formula  space group  case  method  result
trigonal AlBNP  P3m1  +1% [112̄0] uniaxial strain  GW (G0W0@PBE)  calculated band-gap energy 2.1 eV
LiGa2Ge  Fm-3m  -  GGA-PBE  DOS near EF (about ±0.2 eV) 0.590 states/eV per atom